First-principles data

r2SCAN run on rhombohedral Mg2Be2As3 (space group R-3m, No. 166) finished: magnetic moment = 0.00 μB per atom
r²SCAN with spin-orbit coupling run on orthorhombic Zr3Pd4Bi4 (space group Amm2, No. 38) finished: share of the conduction edge's spins on one axis in r2SCAN = 52 %, spin splitting at the conduction edge in r2SCAN = 23 meV, share of the valence edge's spins on one axis in r2SCAN = 92 %, spin splitting at the valence edge in r2SCAN = 8 meV, Rashba coefficient of the conduction edge in r2SCAN = 0.64 eV Å
a learned potential, quasi-harmonic to first order, on a structure that the potential relaxed and DFT didn't run on cubic Ca3Mg4Ir3 (space group Im-3m, No. 229) finished: thermal expansion along c at 300 K by a learned potential = 11.4 10⁻⁶/K
r2SCAN run on orthorhombic Ca3PbSn2 (space group Cmcm, No. 63) finished: magnetic moment = 0.00 μB per atom
r²SCAN+rVV10 run on orthorhombic K2VF7 (space group Imm2, No. 44) finished: density = 2.59 g/cm³, cohesive energy = 4.32 eV/atom
r²SCAN+rVV10 run on monoclinic Cs4BaI6 (space group C2/m, No. 12) (remark: without LO-TO splitting) finished: highest zone-center phonon = 103 cm⁻¹
PBE run on LiMgIn4 (space group P4/mmm) finished: density = 5.69 g/cm³, energy above competing phases = 0 meV/atom, cohesive energy = 2.19 eV/atom, states at Fermi level = 0.46 per eV per atom
Boltzmann equation in PET-MAD, on a structure that the potential relaxed and DFT didn't run on NaLiCd2Sb2 (space group P3m1), temperature: 300 finished: share of the lattice thermal conductivity that is tunnelling between modes at 300 K by the Boltzmann equation in a learned potential = 14 %, share of the heat-carrying phonons' scattering that is by four-phonon collisions at 300 K by the Boltzmann equation in a learned potential = 11 %, free path beyond which half of the heat is carried at 300 K by the Boltzmann equation in a learned potential = 22.7 nm